Computed values

Task: estimate the RPBE//rev-vdW-DF2 result for the deposition of NiSi2(s) from Ni(CO)4(g) and 2 SiH2I2(g), releasing 4 CO(g), 2 H2(g) and 2 I2(g) (remark: this method missed its lab check, putting depositions too far uphill).
Answer: electronic reaction energy ΔE_r 4.29 eV, Gibbs reaction energy at 200 °C, all gases at 1 bar each 1.15 eV, Gibbs reaction energy at 300 °C, all gases at 1 bar each 0.55 eV and Gibbs reaction energy at 400 °C, all gases at 1 bar each -0.04 eV

Task: estimate the optB88-vdW//rev-vdW-DF2 result for the reaction PtSi(s) + Pt(CH2CHCH2)2(g) → Pt2Si(s) + 7/2 C(s) + 5/2 CH4(g) (remark: this method missed its lab check, putting depositions too far uphill).
Answer: electronic reaction energy ΔE_r -4.94 eV, Gibbs reaction energy at 200 °C, all gases at 1 bar each -5.74 eV, Gibbs reaction energy at 300 °C, all gases at 1 bar each -5.89 eV and Gibbs reaction energy at 400 °C, all gases at 1 bar each -6.04 eV